Y3Cu2Ga7 in Cmmm / r²SCAN / Ga 4p electron count per atom (filled states): 2.2 / centre of gravity of the occupied Ga 4p states with respect to the Fermi energy: -2.96 eV
orthorhombic BaLaGe in Cmcm / r²SCAN / Ge 4s electron count per atom (filled states): 1.5 / centre of gravity of the occupied Ge 4s states with respect to the Fermi energy: -7.44 eV / Ge 4p electron count per atom (filled states): 3.5 / centre of gravity of the occupied Ge 4p states with respect to the Fermi energy: -1.25 eV
Ca2OBrF in C2/m / r²SCAN / electron effective mass m*: 0.46 m0
orthorhombic MnCoAlB2 in Amm2 / r²SCAN / B 2p electron count per atom (filled states): 2.7 / centre of gravity of the occupied B 2p states with respect to the Fermi energy: -5.85 eV
Ni8As in I4/mmm / r²SCAN / Ni 3d partial density of states at the Fermi level per eV per Ni atom: 0.89 / As 4s partial density of states at the Fermi level per eV per As atom: 0.10 / As 4p partial density of states at the Fermi level per eV per As atom: 0.24
hexagonal CaYNi8C2 in P6/mmm / r²SCAN / imaginary part of the interband dielectric function at 0.5 eV: 46 / imaginary part of the interband dielectric function at 0.75 eV: 51 / imaginary part of the interband dielectric function at 1 eV: 37 / imaginary part of the interband dielectric function at 1.25 eV: 28 / imaginary part of the interband dielectric function at 1.5 eV: 22 / imaginary part of the interband dielectric function at 2 eV: 21
monoclinic La4IrAu2 in C2/m / r²SCAN / C46: -1.4 GPa
CeTiO3Cl in C2/m / HSE / computed minimum vertical gap between the valence and conduction bands: 2.64 eV
RbSrCl3 in Pm-3m / r2SCAN+rVV10 / electron density-of-states effective mass: 0.46 m0 / NC (300 K): 7.7e+18 cm⁻³ / E_CB2 − E_CB1: 1.24 eV / hole mass: 2.8 m0 / hole DOS effective mass: 10 m0 / VB effective density of states at room temperature: 8e+20 cm⁻³
orthorhombic BaErAgSe3 in Cmcm / r2SCAN+rVV10 / average QTAIM charge of Ag: 0.12 e / average QTAIM charge of Ba: 1.46 e / average QTAIM charge of Er: 1.90 e / average QTAIM charge of Se: -1.16 e
CsCmO2 in P63/mmc / r2SCAN shifted to the HSE06 gap / absorption threshold for vertical transitions at α = 1 μm⁻¹: 3.52 eV / computed absorption onset energy minus bandgap: 0.11 eV / absorption threshold for vertical transitions at α = 10 μm⁻¹: 4.48 eV / α_dir(589 nm): 0.00 per μm / photovoltaic efficiency limit of a 0.5 μm film from direct optical transitions: 1.1 %
RbBiGeS4 in P21/c / r2SCAN+rVV10 / ΔE_hull: 0.0 meV atom⁻¹ / cohesive energy: 3.59 eV per atom / crystal density: 4.37 g cm⁻³ / heat of formation with spin-orbit effects included: -0.721 eV per atom [experiment: RbBiGeS4 (monoclinic): density 4.287 g/cm³ (153 K, calculated from X-ray cell)]